{"compound": "LiCuBe₇", "space_group": "I4₁md", "method": "DFT (r2SCAN)", "volume [Å³ per atom]": 8.8}
{"compound": "Mg₂Zr₃C₂O₃", "space_group": "P3m1", "method": "DFT (r2SCAN)", "ρ [g/cm³]": 5.14, "energy of cohesion [eV atom⁻¹]": 6.49, "N(EF) [per eV per atom]": 0.178}
{"compound": "HfMn₆GaSn₅", "space_group": "P6̄m2", "method": "DFT (r2SCAN)", "modulus of rigidity [GPa]": 55, "tensile modulus [GPa]": 130}
{"compound": "SrAgTeF", "space_group": "P4/nmm", "method": "hybrid DFT (HSE06)", "calculated minimum direct band gap [eV]": 2.22}